| formula | space group | theory | remark | result |
|---|---|---|---|---|
| Nb₃₁HfGe₁₅B | Cm, monoclinic | r2SCAN | - | formation energy -0.51 eV per atom |
| Ba3Sr2(BO3)3Br | C2221 | r²SCAN+rVV10 | - | formation energy -3.07 eV per atom |
| ZrZn | Pm-3m | r2SCAN | - | net magnetic moment 0.00 μB per atom |
| TaAl₂S₆(0001) surface | P3̄1m, trigonal | r²SCAN+D4 | - | work function 6.74 eV |
| Tl2MoO6 | C2/c | r2SCAN | - | formation energy -1.35 eV per atom |
| K4Zr3Se6 | R-3m | r²SCAN+rVV10 | - | net magnetic moment 0.00 μB per atom |
| Al₃NiTm₃Si₂ | P6̄2m, hexagonal | r2SCAN | - | shear modulus 78 GPa; Young's modulus 187 GPa |
| Sc₂GeS | P4/nmm, tetragonal | r2SCAN | - | net magnetic moment 0.00 μB per atom |
| Pt3Hg2Bi2 | R-3m | r²SCAN+rVV10 | - | shear modulus 26 GPa; Young's modulus 73 GPa |
| CuBa₂TeO₆ | I4/mmm, tetragonal | r²SCAN+U | - | computed gap's slope with the logarithm of the volume -5.23 eV; gap's slope with pressure 45.9 meV per GPa; computed least direct gap's slope with the logarithm of the volume -5.18 eV; growth of the moments for 1% more volume -0.09 % |
| Ni4RhGaAl4 | R3m | RPBE | relaxed again to a volume 10% larger than its try's | adsorption energy of H by RPBE -0.19 eV |
| Al₃WSc₂ | P4/mmm, tetragonal | r2SCAN | the magnetic order is undecided | net magnetic moment 0.05 μB per atom |
| Ca2NiCu2 | Immm | r2SCAN | - | surface energy of the lowest termination of the easiest face 0.55 J/m²; work function of the lowest termination of the easiest face 2.76 eV |
| AgBF₆ | P1̄, triclinic | r²SCAN+rVV10 | - | net magnetic moment 0.00 μB per atom |
| Ti₃O₃N₂ | C2/m, monoclinic | HSE06 | - | computed least direct gap 3.07 eV; density 4.16 g/cm³; energy above competing phases 58 meV/atom |
| Ca₉Sb₂Te₆ | P3̄1m, trigonal | r²SCAN+rVV10 | - | net magnetic moment 0.00 μB per atom |